First-principles data

rhombohedral CoAgS$_2$ (space group No. 166)
functional: r2SCAN
maximum phonon wavenumber: 415 cm-1
zone-center wavenumber ν$_{LO}$ of the highest longitudinal mode: 408 cm-1
centroid of the phonon DOS: 245 cm-1
Debye temperature θ$_D$ from the average phonon frequency: 469 K
maximum phonon gap: 0 cm-1
vibrational energy at 0 K: 45.5 meV per atom

tetragonal InCd$_2$AgS$_4$ (space group No. 121)
functional: r2SCAN
rate of change of band-gap energy with temperature at 300 K: -0.26 meV/K
ΔE$_g$(ZPR): -83 meV
total bandgap shift (zero-point + thermal) at 300 K: -126 meV
band gap shift ΔE$_g$ at 300 K relative to 0 K: -43 meV
average ion-clamped dielectric constant: 6.00

delafossite AlCuO$_2$ (space group No. 166)
functional: r2SCAN
electron polaron coupling constant α: 0.930
E$_b$ (electron polaron): 78 meV
m*$_{pol}$ (electron): 0.89 m₀
hole Fröhlich coupling constant: 2.08
stabilisation energy of the hole polaron: 182 meV
average LO phonon energy: 85 meV

monoclinic MnBiO$_3$ (space group No. 15)
functional: r2SCAN+U
Bi-projected ⟨ω$_{ph}$⟩: 99 cm-1
Mn-projected ⟨ω$_{ph}$⟩: 274 cm-1
O-projected ⟨ω$_{ph}$⟩: 374 cm-1

pyrochlore Ni$_2$Hg$_2$OF$_6$
functional: r2SCAN+U
magnetization M: 0.0 μ_B/atom

K3Sm(PO4)2 (space group P21/m)
functional: r2SCAN
remark: has imaginary modes
minimum phonon frequency (negative if imaginary): -39 cm-1
maximum phonon wavenumber: 1126 cm-1
zone-center wavenumber ν$_{LO}$ of the highest longitudinal mode: 1126 cm-1

monoclinic TiZr$_2$Pb$_3$O$_9$ (space group No. 8)
functional: r2SCAN
maximum polar-mode LO frequency ω$_{LO}$: 735 cm-1

natrotantite (Ta$_4$Na$_2$O$_{11}$)
functional: r2SCAN
centre of the most intense infrared absorption band: 319 cm-1
absolute infrared intensity of the most intense band: 3708 km/mol
sum of IR intensities: 26579 km/mol
maximum polar-mode LO frequency ω$_{LO}$: 897 cm-1

monoclinic Mo$_2$CaBa$_3$O$_9$ (space group No. 5)
functional: r2SCAN+U
mean onsite force constant of the barium atoms: 86 N/m
mean onsite force constant of the calcium atoms: 191 N/m
mean onsite force constant of the molybdenum atoms: 506 N/m
mean onsite force constant of the oxygen atoms: 172 N/m

Na2Cu2TeO6 (space group C2/m)
functional: r2SCAN and HSE06
high-frequency dielectric constant: 3.31
phonon contribution to the static permittivity: 5.20
index of refraction (n): 1.82
linear birefringence: 0.394
R (below E$_g$): 0.084
electronic polarizability α$_e$: 14.0 Å³ per formula unit

monoclinic Au$_3$P$_{11}$ (space group No. 8)
functional: r2SCAN
remark: signs depend on the cell's orientation
clamped-ion electro-optic coefficient r$_{33}$: 0.90 pm/V
clamped-ion electro-optic coefficient r$_{42}$: -1.24 pm/V
clamped-ion electro-optic coefficient r$_{11}$: 1.05 pm/V
clamped-ion electro-optic coefficient r$_{23}$: -1.28 pm/V
clamped-ion electro-optic coefficient r$_{13}$: 0.04 pm/V
clamped-ion electro-optic coefficient r$_{62}$: 0.02 pm/V

monoclinic BeZnSe$_2$ (space group No. 8), hole-type charge carriers
functional: HSE06 + SOC
maximum PF/τ at 300 K with a Seebeck coefficient of at least 100 μV/K in magnitude: 5.5 ×10¹⁰ W/(m K² s)
maximum PF/τ at 600 K with a Seebeck coefficient of at least 100 μV/K in magnitude: 23 ×10¹⁰ W/(m K² s)

orthorhombic CrSc$_2$TeO$_8$ (space group No. 65), calculated at 600 K
functional: r2SCAN
median mean free path of heat-carrying phonons: 20 nm
median speed of heat-carrying phonons: 4.1 km/s
median lifetime of heat-carrying phonons: 4.5 ps

hexagonal Ca$_3$BO$_3$As (space group No. 194), calculated at 600 K
functional: r2SCAN
a-axis κ$_{ph}$ within one 100 nm crystallite: 1.6 W/mK
intragranular κ$_{lat}$ along the b axis (grain size 100 nm): 1.6 W/mK
κ$_L$ ∥ c (within one 100 nm grain): 1.3 W/mK

tetragonal SnZnMgSe$_4$ (space group No. 82), negative charge carriers (e⁻)
functional: HSE06 + SOC
thermoelectric power (TEP) at 300 K with doping of 1e+18 per cubic centimetre: -295 uV/K
thermoelectric power (TEP) at 300 K with doping of 1e+19 per cubic centimetre: -123 uV/K
thermoelectric power (TEP) at 300 K with doping of 1e+20 per cubic centimetre: -34 uV/K

Hf5GaSn3 (space group P63/mcm)
functional: r2SCAN
pressure coefficient of the highest-frequency mode: 2.3 cm-1/GPa
Grüneisen parameter γ$_i$ of the highest-wavenumber mode: 1.25
lowest mode Grüneisen parameter γ$_i$, excluding modes below 50 cm-1: 1.0
modulus of volume elasticity: 124 GPa